| formula | symmetry | system | method | remark | result | measured |
|---|---|---|---|---|---|---|
| ScNiSn | No. 189 | - | r2SCAN | - | density 7.02 g/cm³; energy above competing phases -2 meV/atom; cohesive energy 4.63 eV/atom; states at Fermi level 0.29 per eV per atom | - |
| La₅Au₃ | No. 193 | - | r2SCAN | - | density 8.85 g/cm³; energy above competing phases 41 meV/atom; cohesive energy 4.40 eV/atom; states at Fermi level 0.96 per eV per atom | - |
| Y₂ZrO₅ | No. 15 | - | HSE06 | - | calculated band gap 4.88 eV | - |
| HfZrO | No. 31 | - | r2SCAN | - | volume 15.6 Å³ per atom | - |
| Rb2TiTeO6 | Fm-3m | - | r2SCAN | - | density 5.89 g/cm³; energy above competing phases 123 meV/atom; cohesive energy 4.51 eV/atom | - |
| Sr₈Hf₇WN₁₆ | No. 12 | - | r2SCANh | - | volume 14.0 Å³ per atom | - |
| Fe₂GeSi | No. 123 | interstitial Ne atom | r2SCAN | with one Fe atom pushed out of its site, for that concentration alone, with the framework broken | binding energy of one added Ne atom -7.85 eV | - |
| Zn₅Se₄S | No. 82 | (210) slab | r2SCAN | on (210), next to S and Zn | barrier to splitting gaseous H2 in r2SCAN 1.255 eV; barrier to splitting adsorbed H2 in r2SCAN 1.31 eV; transition-state energy for splitting H2 in r2SCAN 1.25 eV; energy of H2's fragments side by side in r2SCAN 1.02 eV | - |
| LiInSi₂O₆ pyroxene | - | - | HSE06 | - | calculated band gap 5.68 eV | - |
| orthorhombic CaGeO₃ perovskite | - | - | r2SCAN | - | formation energy -2.47 eV per atom | CaGeO3 (triclinic, P-1): formation enthalpy = -1285.3 kJ/mol, or -2.6642 eV/atom (298 K) |
| AcTaO₄ | No. 36 | - | r2SCAN | - | density 9.17 g/cm³; energy above competing phases -85 meV/atom; cohesive energy 7.31 eV/atom | - |
| ZrCuSn₂ | No. 129 | - | r2SCAN | - | density 8.11 g/cm³; energy above competing phases -4 meV/atom; cohesive energy 4.36 eV/atom; states at Fermi level 0.48 per eV per atom | - |